Calculated properties

Calculations on monoclinic Nb2S3O [Pm] with r2SCAN yield a density of states within about 0.4 eV of the Fermi energy of 0.426 states/eV per atom. Calculations on YInSc2Te2 [P4mm] with LDA yield a density of states within about 0.4 eV of the Fermi energy of 0.904 states/eV per atom.